DFT results

According to detailed balance with unit sticking on optB88-vdW//rev-vdW-DF2, MoCp(CO)2(NO) adsorbed on Mo(111) (remark: the same calculation in rev-vdW-DF2 missed its lab check on binding energies) has a log10 of the desorption rate constant in s⁻¹ at 200 °C of -36.8, a log10 of the desorption rate constant in s⁻¹ at 300 °C of -26.8 and a log10 of the desorption rate constant in s⁻¹ at 400 °C of -19.8.